{"formula": "Ga2AlAsSe3", "sg": "Cm", "xc": "r2SCAN", "formation energy from the elements [eV atom⁻¹]": -0.72}
{"formula": "Ca3BAsO3", "sg": "P6_3/mmc", "xc": "SOGGA", "remark": "doubtful: it includes the strain energy of another functional's geometry", "formation energy from the elements [eV atom⁻¹]": -2.38}
{"formula": "Cu2CdSiS2Te2", "sg": "Fmm2", "xc": "LDA", "remark": "doubtful: it includes the strain energy of another functional's geometry", "formation energy from the elements [eV atom⁻¹]": -0.30}
{"formula": "Ni10SnSi", "sg": "C2/m", "xc": "BLYP", "remark": "doubtful: it includes the strain energy of another functional's geometry", "formation energy from the elements [eV atom⁻¹]": 0.00}
{"formula": "Ta3W2Mo", "sg": "P4/mmm", "xc": "RPA@r²SCAN", "formation energy from the elements [eV atom⁻¹]": -0.12}
{"formula": "Ti3RhMnCo", "sg": "I4/mmm", "xc": "r2SCAN", "formation energy from the elements [eV atom⁻¹]": -0.51}
{"formula": "Zr2Mo2C3Si", "sg": "Imm2", "xc": "rev-vdW-DF2", "remark": "doubtful: it includes the strain energy of another functional's geometry", "formation energy from the elements [eV atom⁻¹]": -0.14}
{"formula": "ZrCuGa5", "sg": "P4/mmm", "xc": "PBEsol", "formation energy from the elements [eV atom⁻¹]": -0.29}
{"formula": "Li2Cd2PBi", "sg": "R3m", "xc": "r2SCAN", "formation energy from the elements [eV atom⁻¹]": -0.41}
{"formula": "LaCu2Sn3", "sg": "P6/mmm", "xc": "LDA", "formation energy from the elements [eV atom⁻¹]": -0.17}
{"formula": "RbPCl6", "sg": "C2/m", "xc": "vdW-DF2", "remark": "doubtful: it relaxed to a cell whose proportions differ from the given one's by over 8%", "formation energy from the elements [eV atom⁻¹]": -1.02}
{"formula": "VSiW", "sg": "I4mm", "xc": "HSE06", "formation energy from the elements [eV atom⁻¹]": -0.25}
{"formula": "BaTiAs2O8", "sg": "C2/m", "xc": "MACE-MPA-0 (machine-learned potential)", "formation energy from the elements [eV atom⁻¹]": -2.24}
{"formula": "BeCd3Se4", "sg": "R3m", "xc": "PBEsol", "formation energy from the elements [eV atom⁻¹]": -0.54}
{"formula": "PdNi5", "sg": "P-6m2", "xc": "r2SCAN", "formation energy from the elements [eV atom⁻¹]": 0.11}
{"formula": "TiMoN", "sg": "P4/mmm", "xc": "PBEsol", "formation energy from the elements [eV atom⁻¹]": -1.02}
{"formula": "Ag4Ge2Te5S", "sg": "Cm", "xc": "HSE06", "formation energy from the elements [eV atom⁻¹]": -0.16}
{"formula": "In3GaP4", "sg": "Amm2", "xc": "LDA", "remark": "doubtful: it includes the strain energy of another functional's geometry", "formation energy from the elements [eV atom⁻¹]": -0.24}
{"formula": "Rb2InBi", "sg": "Cmcm", "xc": "MACE-MPA-0 (machine-learned potential)", "formation energy from the elements [eV atom⁻¹]": -0.19}
{"formula": "Tl4H2SeSBr2", "sg": "Pm", "xc": "LDA", "formation energy from the elements [eV atom⁻¹]": -0.58}
{"formula": "BaCu2Sn", "sg": "R-3m", "xc": "WC", "formation energy from the elements [eV atom⁻¹]": -0.27}
{"formula": "Ti3Sn", "sg": "Pm-3n", "xc": "r2SCAN", "formation energy from the elements [eV atom⁻¹]": -0.32}
{"formula": "ZnHg3Se2STe", "sg": "Pm", "xc": "PBEsol", "formation energy from the elements [eV atom⁻¹]": -0.27}
{"formula": "Zn4S3Se", "sg": "I4/mmm", "xc": "LDA", "remark": "doubtful: it includes the strain energy of another functional's geometry", "formation energy from the elements [eV atom⁻¹]": -0.54}